DFT results

PBEsol ΔSCF on HSE06 geometries predicts that an O atom (bonded to 1 Ga at 1.82 Å and 2 Zn at 1.84 to 1.93 Å; 4.4 Å from the defect's centre; 1.3 Å into the amorphous InGa3Zn2O8 from the interface) at an O vacancy with added N (charge -1; 1.0 Å into the amorphous HfO2 from the interface) in a stack of amorphous HfO2 film on amorphous InGa3Zn2O8 (remark: atoms' shifts narrowly missed their lab check; one small model of the interface) has an O 1s core-level shift (CLS) referenced to the same atom in the defect-free cell of -0.11 eV, an O 1s ΔBE, initial-state part (with defect minus without, same atom) of -0.12 eV and a final-state contribution to the O 1s core-level shift relative to the same atom without the defect of 0.01 eV. HSE06 ΔSCF on r2SCAN geometries gives an O atom (neighbours Zn at 1.89 Å (which has 4 O), Zn at 1.89 Å (4 O), In at 2.02 Å (5 O)) in amorphous 1:3:6 indium-gallium-zinc oxide (melt-quench model no. 7, without defects) (remark: not checked against measurements; a learned potential made the glass) a ΔBE(O 1s) relative to the O mean in the defect-free film of -0.66 eV. RPBE ΔSCF on r2SCAN+rVV10 geometries gives an O atom (in a molecule with no bond to the surface; bonded to H and C; accepting an H bond from O, donating an H bond to O) of intact adsorbed MeOH on TiN(111) covered by 2/3 ML O + 1/3 ML OH, both on the N sites that continue the bulk lattice (adsorbed at a surface density of 1.08 × 10¹⁴ per cm²) (remark: not checked against measurements; an idealized termination; the hole is probably overscreened in this small cell) a core-level O 1s binding-energy shift (relative to O bonded to H and C in gaseous MeOH, after adding the adsorbate-free surface's work function) of -2.20 eV. LAK ΔSCF on r2SCAN geometries gives an O atom (of a hydroxyl; neighbours Zn at 1.97 Å (which has 4 O), Zn at 2.00 Å (4 O), Zn at 2.38 Å (4 O); H at 0.982 Å; 0.98 Å from the defect) at interstitial H (charge +1; as a hydroxyl; nearest metals Zn at 2.3 Å, Zn at 2.4 Å, Ga at 2.8 Å, Zn at 3.1 Å and Ga at 3.2 Å) in amorphous 1:1:2 indium-gallium-zinc oxide (remark: a learned potential made the glass; without the cell's charged background, about 0.2 eV higher per unit of positive charge) a ΔBE(O 1s) relative to the O mean in the defect-free film of 1.17 eV. r2SCAN ΔSCF gives an O atom (of a hydroxyl; neighbours Ga at 1.88 Å (which has 4 O), Ga at 1.89 Å (5 O); H at 1.043 Å; 1.04 Å from the defect) at interstitial H (charge +1; as a hydroxyl; nearest metals Ga at 2.3 Å, Ga at 2.6 Å, Ga at 2.8 Å, Ga at 2.8 Å and Ga at 2.8 Å) in amorphous In-Ga oxide (In:Ga = 1:5) (remark: a learned potential made the glass; without the cell's charged background, about 0.2 eV higher per unit of positive charge) a ΔBE(O 1s) relative to the O mean in the defect-free film of 1.45 eV. r2SCAN ΔSCF gives the B–O complex (B_N–O_N) in h-boron nitride (P63/mmc, No. 194) (at the measured lattice, charge +1, atom: O with 3 B at 1.46 to 1.52 Å, part of the defect) (remark: such values missed their lab check) an O 1s binding energy minus that of oxygen substituting for nitrogen in charge state +1 of -0.37 eV, an O 1s BE shift due to initial-state effects, relative to the O-on-N defect at q = +1 of -0.28 eV and a final-state component of the O 1s CLS (vs. O_N with q = +1) of -0.09 eV. HSE06 ΔSCF on r2SCAN+rVV10 geometries predicts that an O atom (in C2F3O2; bonded to C, and to Sn of the surface) of the adsorbed product of the step OH* + CF3COOH → O2CCF3* + H2O on hydroxylated rutile SnO2(110), with 4.7 terminal OH and 4.7 bridging OH per nm² (coverage 0.78 per nm²) (remark: not checked against measurements; the product may have lower forms) has an O 1s core-level shift (CLS) from the line of O bound to C in gas-phase CF3COOH of -1.91 eV. HSE06 ΔSCF on r2SCAN+rVV10 geometries predicts that an O atom (bonded to C, and to 2 Hf of the surface; accepting an H bond from O) of intact adsorbed CO2 on hydroxylated monoclinic HfO2(001), with 7.6 bridging OH per nm² (coverage 0.95 per nm²) (remark: not checked against measurements; a bond of the surface opens) has an O 1s core-level shift (CLS) from the line of O bound to C in gas-phase CO2 of -4.56 eV. r2SCAN ΔSCF on HSE06 geometries predicts that an O atom (bonded to 2 Si at 1.61 to 1.65 Å with an angle of 125°; 2.4 Å from the defect's centre; 3.6 Å into the amorphous SiO2 from the interface) at interstitial H (charge -1; 2.0 Å into the amorphous SiO2 from the interface) in a stack of SiO2 on Si0.5Ge0.5(001) strained to Si (remark: atoms' shifts narrowly missed their lab check; one small model of the interface; the alloy is an ordered stand-in) has a ΔBE(O 1s) vs. the interior mean of defect-free amorphous SiO2 of -1.05 eV. HSE06 ΔSCF on r2SCAN geometries gives an O atom (of a hydroxyl; neighbours Ga at 1.90 Å (which has 5 O), In at 2.22 Å (6 O), In at 2.54 Å (4 O); H at 0.977 Å; 0.98 Å from the defect) at interstitial H (charge -1; as a hydroxyl; nearest metals Ga at 2.3 Å, In at 2.7 Å, In at 2.8 Å, In at 3.1 Å and Ga at 3.2 Å) in amorphous 2:3:1 indium-gallium-zinc oxide (remark: a learned potential made the glass; it may ionize in a larger cell; metals trap two of the electrons, and in HSE06 such forms are almost never as stable as charge +1; without the cell's charged background, about 0.2 eV higher per unit of positive charge) a ΔBE(O 1s) relative to the O mean in the defect-free film of 1.63 eV. r2SCAN ΔSCF on HSE06 geometries predicts that an O atom (bonded to 2 Si at 1.65 to 1.68 Å with an angle of 137°; 2.9 Å from the defect's centre; 0.5 Å into the Si from the interface) at a Si vacancy (charge 0; 2.1 Å into the Si from the interface) in a stack of SiO2 on Si(001) under 1.5% biaxial compression (remark: atoms' shifts narrowly missed their lab check; one small model of the interface; includes this model's interface dipole) has a ΔBE(O 1s) vs. the interior mean of defect-free amorphous SiO2 of -1.69 eV. r2SCAN ΔSCF on r2SCAN+rVV10 geometries predicts that an O atom (in C6H17HfN2O; bonded to H and Hf, and to Zr of the surface) of the adsorbed product of the step O-Hf(NEtMe)3* + H2O → O-Hf(NEtMe)2(OH)* + HNEtMe (earlier: Hf(NEtMe)4 binds at O-H and loses NEtMe as HNEtMe) on monoclinic ZrO2(-111) hydroxylated to 4.5 bridged OH groups/nm² (adsorbed at a surface density of 0.75 × 10¹⁴ per cm²) (remark: not checked against measurements; the product may have lower forms) has an E_B(O 1s) − E_B(O 1s of O bonded to 2 H in gas-phase H2O) of -3.12 eV, an O 1s initial-state shift vs. O bound to 2 H in H2O(g) of 0.18 eV and a final-state relaxation contribution to the O 1s chemical shift from oxygen bonded to 2 hydrogen atoms in the free H2O molecule of -3.30 eV. HSE06 ΔSCF on r2SCAN geometries predicts that an O atom (neighbours Zn at 1.96 Å (which has 4 O), In at 2.06 Å (5 O), In at 2.09 Å (6 O); 2.58 Å from the defect) at an O vacancy with two H 4.3 Å away (charge 0; as two H on metals; the missing O was bonded to 4 In; the metals nearest to the vacant site are In at 2.2 Å, In at 2.7 Å, In at 2.7 Å, In at 2.9 Å and Zn at 3.0 Å) in indium zinc oxide (amorphous, 1 In per 2 Zn) (remark: not checked against measurements; a learned potential made the glass; includes a lasting rearrangement of the glass) has a ΔBE(O 1s) relative to the O mean in the defect-free film of -0.16 eV. HSE06 ΔSCF on r2SCAN geometries predicts that an O atom (neighbours In at 2.12 Å (which has 5 O), In at 2.22 Å (6 O), In at 2.26 Å (6 O), In at 2.26 Å (6 O); 2.33 Å from the defect) at an O vacancy (charge +2; the missing O was bonded to 2 In and 1 Ga; nearest metals Ga at 2.3 Å, In at 2.5 Å, In at 2.5 Å, Ga at 2.6 Å and In at 2.9 Å) in indium gallium oxide (amorphous, 3 In per 1 Ga) (remark: not checked against measurements; a learned potential made the glass; without the cell's charged background, about 0.2 eV higher per unit of positive charge) has a ΔBE(O 1s) relative to the O mean in the defect-free film of 0.60 eV. LAK ΔSCF on r2SCAN geometries predicts that an O atom (neighbours Ga at 1.90 Å (which has 4 O), Zn at 2.01 Å (4 O), In at 2.08 Å (5 O), Zn at 2.18 Å (5 O)) in amorphous 5:1:6 indium-gallium-zinc oxide (melt-quench model no. 5, without defects) (remark: not checked against measurements; a learned potential made the glass) has a ΔBE(O 1s) relative to the O mean in the defect-free film of 0.63 eV. r2SCAN ΔSCF gives Pb on Mg's site in MgO (Fm-3m) (charge +2, atom: O with 5 Mg at 2.12 to 2.17 Å and 1 Pb at 2.14 Å, 2.1 Å from the defect) (remark: such values missed their lab check) a ΔBE(O 1s) vs. defect-free bulk of 1.44 eV, an O 1s initial-state CLS vs. defect-free bulk of 2.04 eV and a core-hole screening component of the oxygen 1s XPS chemical shift vs. the defect-free crystal of -0.60 eV. PBEsol ΔSCF on HSE06 geometries gives an O atom (bonded to 3 Al at 1.79 to 1.85 Å; 2.6 Å from the defect's centre; 3.0 Å into the amorphous Al2O3 from the interface) at an O vacancy (charge +2; 2.1 Å into the amorphous Al2O3 from the interface) in a stack of amorphous Al2O3 film on amorphous In3GaZn2O8 (remark: atoms' shifts narrowly missed their lab check; one small model of the interface; includes a wider rearrangement of the stack; atoms move off their sites) a ΔBE(O 1s) vs. the interior mean of defect-free amorphous Al2O3 of 0.67 eV, an O 1s ΔBE (initial-state part, ref. mean BE inside a-Al2O3 without the defect) of 0.81 eV and an O 1s final-state shift, referenced to the mean peak position in the interior of the pristine amorphous Al2O3 of -0.14 eV. LAK ΔSCF on r2SCAN geometries predicts that an O atom (of a hydroxyl; neighbours Ga at 1.86 Å (which has 4 O), Zn at 2.05 Å (4 O); H at 0.983 Å; 0.98 Å from the defect) at interstitial H (charge -1; as a hydroxyl; nearest metals Ga at 2.4 Å, Zn at 2.4 Å, Zn at 2.8 Å, Zn at 3.0 Å and Zn at 3.1 Å) in amorphous Ga-Zn oxide (Ga:Zn = 1:5) (remark: a learned potential made the glass; metals trap two of the electrons, and in HSE06 such forms are almost never as stable as charge +1; includes a lasting rearrangement of the glass; without the cell's charged background, about 0.2 eV higher per unit of positive charge) has a ΔBE(O 1s) relative to the O mean in the defect-free film of 1.57 eV. r2SCAN ΔSCF predicts that an O atom (bonded to 1 Ti at 1.85 Å and 2 Al at 1.98 to 2.00 Å; bonded to the added Ti; 3.9 Å into the amorphous Al2O3 from the electrode's outer plane) at Ti on Al's site (2.2 Å into the amorphous Al2O3 from the electrode's outer plane) in a stack of amorphous Al2O3 between TiN(001) electrodes with 5.2 more O per nm² (remark: atoms' shifts narrowly missed their lab check; one small model of the interface; the stack has a lower, rebuilt form) has an O 1s core-level shift (CLS) referenced to the same atom in the defect-free cell of 0.19 eV. LAK ΔSCF on r2SCAN geometries predicts that a random atom in amorphous 4:1:1 indium-gallium-zinc oxide (defects: none) (remark: not checked against measurements; a learned potential made the glass) has an O 1s XPS binding energy shift from the oxygen average of the defect-free film, mean of the 3 sites coordinated to 2 In and 2 Zn of 0.07 eV, an O 1s BE shift vs. the defect-free film's O mean (average of the 6 sites with 3 In as bonded neighbors) of -0.38 eV, an O 1s XPS binding energy shift from the oxygen average of the defect-free film, mean of the 4 sites coordinated to 3 In and 1 Ga of 0.38 eV, an O 1s XPS binding energy shift from the oxygen average of the defect-free film, mean of the 12 sites coordinated to 3 In and 1 Zn of -0.13 eV, an O 1s BE shift vs. the defect-free film's O mean (average of the 8 sites with 4 In as bonded neighbors) of -0.10 eV and a mean O 1s binding energy of the 3 sites bound to 1 In, 1 Ga and 1 Zn minus that of all O atoms in the defect-free film of 0.40 eV. r2SCAN ΔSCF gives an O atom (neighbours Zn at 1.92 Å (which has 3 O), Zn at 1.94 Å (4 O), In at 2.13 Å (6 O); 3.17 Å from the defect) at interstitial H (charge -1; as H on metal; nearest metals Zn at 1.7 Å, Zn at 1.7 Å, Zn at 1.7 Å, Zn at 3.3 Å and Zn at 3.4 Å) in indium zinc oxide (amorphous, 1 In per 5 Zn) (remark: not checked against measurements; a learned potential made the glass; usually not the lowest form at this charge; without the cell's charged background, about 0.2 eV higher per unit of positive charge) a ΔBE(O 1s) relative to the O mean in the defect-free film of -0.64 eV. PBEsol ΔSCF on r2SCAN+rVV10 geometries gives an O atom (bonded to H and C; donating an H bond to O) of intact adsorbed hexafluoroacetylacetone (enol) on amorphous Si2N2O (NH2: 1.7 nm⁻², OH: 3.4 nm⁻², NH: 3.4 nm⁻²) (adsorbed at a surface density of 0.85 × 10¹⁴ per cm²) (remark: not checked against measurements; one small patch, and a learned potential made the glass; the surface is metastable, as it has a lower form; at best metastable, as a reacted form is lower) an O 1s core-level shift (CLS) vs. O bonded to H and C in gas-phase Hhfac of -2.71 eV. r2SCAN ΔSCF gives an O atom (neighbours Ga at 1.86 Å (which has 4 O), In at 2.08 Å (6 O), In at 2.20 Å (6 O); 2.85 Å from the defect) at an O vacancy holding one H (charge -1; as H on metal; the missing O was bonded to 1 In, 1 Ga and 2 Zn; nearest metals Ga at 2.0 Å, Zn at 2.1 Å, Zn at 2.1 Å, In at 2.5 Å and Ga at 3.3 Å) in amorphous In-Ga-Zn oxide (In:Ga:Zn = 3:1:2) (remark: not checked against measurements; a learned potential made the glass; it may ionize in a larger cell; metals trap two of the electrons, and in HSE06 such forms are almost never as stable as charge +1; without the cell's charged background, about 0.2 eV higher per unit of positive charge) a ΔBE(O 1s) relative to the O mean in the defect-free film of -0.26 eV. HSE06 ΔSCF on r2SCAN geometries predicts that an O atom (of a hydroxyl; neighbours Ga at 1.88 Å (which has 5 O), In at 2.59 Å (6 O); H at 0.968 Å; 0.97 Å from the defect) at interstitial H (charge +1; as a hydroxyl; nearest metals Ga at 2.4 Å, Zn at 2.6 Å, In at 3.0 Å, Ga at 3.1 Å and Zn at 3.3 Å) in amorphous 1:3:2 indium-gallium-zinc oxide (remark: a learned potential made the glass; without the cell's charged background, about 0.2 eV higher per unit of positive charge) has a ΔBE(O 1s) relative to the O mean in the defect-free film of 1.11 eV. r2SCAN ΔSCF on r2SCAN+rVV10 geometries gives a surface O atom (bonded to O and 3 La; 1.4 Å below the adsorbate-free surface's top heavy atom) beside reacted SF6 (split into F4S (on La) and 2 × F (on La)) on bare hexagonal La2O3(0001) (coverage 0.83 per nm²) (remark: its lab check passed, but had no case like this; the substrate's O line converged slowly; other products may be lower; a little less sure, as it converged slowly) an O 1s core-level shift with respect to the substrate line of 3.03 eV and a final-state component of the O 1s CLS (referenced to the substrate line) of 0.42 eV. r2SCAN ΔSCF on r2SCAN+rVV10 geometries predicts that an O atom (in C2H8NOTi; bonded to H and Ti) of the adsorbed product of the step (O)2Ti(NMe2)2* + H2O → (O)2Ti(NMe2)(OH)* + HNMe2 (earlier: Ti(NMe2)4 binds at O-H and loses NMe2 as HNMe2, then the grafted group loses NMe2 as HNMe2 to another O-H) on hydroxylated anatase TiO2(001), with 4.7 terminal OH per nm² (coverage 0.78 per nm²) (remark: not checked against measurements; the real surface's full reconstruction is left out; one NMe2 had taken a further hydrogen beforehand, which the equation doesn't show; the product may have lower forms) has an E_B(O 1s) − E_B(O 1s of O bonded to 2 H in gas-phase H2O) of -2.30 eV, an O 1s initial-state shift vs. O bound to 2 H in H2O(g) of 1.07 eV and a final-state relaxation contribution to the O 1s chemical shift from oxygen bonded to 2 hydrogen atoms in the free H2O molecule of -3.37 eV. HSE06 ΔSCF on r2SCAN+rVV10 geometries gives an O atom (bonded to C and Ti, and to Al of the surface; O-C 1.44 Å, O-Ti 1.99 Å, O-surface Al 1.89 Å) of intact adsorbed Ti(OiPr)4 on amorphous Al2O3 surface with OH at an areal density of 7.2 nm⁻² (adsorbed at a surface density of 0.45 × 10¹⁴ per cm²) (remark: not checked against measurements; one small patch, and a learned potential made the glass; the surface is metastable, as it has a lower form; a bond of the surface opens) an O 1s XPS binding-energy shift w.r.t. O bonded to C and Ti in gas-phase Ti[OCH(CH3)2]4 of 0.50 eV. PBEsol ΔSCF on r2SCAN+rVV10 geometries gives an O atom (bonded to C, and to Ta of the surface) of intact adsorbed EtCOOH on adsorbate-free cubic-phase TaN(100) with structural distortion (adsorbed at a surface density of 0.65 × 10¹⁴ per cm²) (remark: not checked against measurements; the thin slab distorts; the surface is metastable, as it has a lower form; the slab is probably too thin, so it may be 0.4 eV off; at best metastable, as a reacted form is lower) a core-level O 1s binding-energy shift (relative to O bonded to C in gaseous EtCOOH, after adding the adsorbate-free surface's work function) of -2.77 eV. PBEsol ΔSCF on r2SCAN+rVV10 geometries predicts that an O atom (in C5MoO5; bonded to C; one of 2 alike) of reacted Mo(CO)6 (split into C5MoO5 (on Ni) and CO (on Ni)) on uncovered (111) face of nickel (adsorbed at a surface density of 1.20 × 10¹⁴ per cm²) (remark: not checked against measurements; other products may be lower; a charge-transfer final state, so the main line may lie higher) has an O 1s XPS chemical shift (work function of the adsorbate-free surface added) from O bound to C in gas-phase molybdenum hexacarbonyl of -2.26 eV. HSE06 ΔSCF on r2SCAN geometries predicts that an O atom (neighbours Zn at 1.96 Å (which has 4 O), Zn at 1.98 Å (4 O), In at 2.09 Å (5 O), In at 2.28 Å (6 O)) in indium zinc oxide (amorphous, 1 In per 1 Zn) (melt-quench model no. 7, without defects) (remark: not checked against measurements; a learned potential made the glass) has a ΔBE(O 1s) relative to the O mean in the defect-free film of 0.41 eV. HSE06 ΔSCF on r2SCAN geometries gives an O atom (neighbours Ga at 1.82 Å (which has 4 O), Ga at 1.93 Å (5 O), In at 2.22 Å (2 O); 3.57 Å from the defect) at an O vacancy holding one H (charge -1; as H on metal; the missing O was bonded to 1 In and 2 Ga; nearest metals Ga at 1.8 Å, Ga at 2.0 Å, In at 2.5 Å, Zn at 3.3 Å and Ga at 3.4 Å) in amorphous 1:4:1 indium-gallium-zinc oxide (remark: not checked against measurements; a learned potential made the glass; it may ionize in a larger cell; metals trap two of the electrons, and in HSE06 such forms are almost never as stable as charge +1; without the cell's charged background, about 0.2 eV higher per unit of positive charge) a ΔBE(O 1s) relative to the O mean in the defect-free film of -0.89 eV. HSE06 ΔSCF on r2SCAN+rVV10 geometries gives an O atom (in C5H7NiO2; bonded to C and Ni; one of 2 alike) of the adsorbed product of the step O-H* + Ni(acac)2 → O-Ni(acac)* + Hacac on α-cristobalite SiO2(101) surface with 4.9 single silanol groups per nm² (adsorbed at a surface density of 0.61 × 10¹⁴ per cm²) (remark: not checked against measurements; the product may have lower forms) a core-level O 1s binding-energy shift (relative to O bonded to C and Ni in gaseous Ni(acac)2) of 0.50 eV.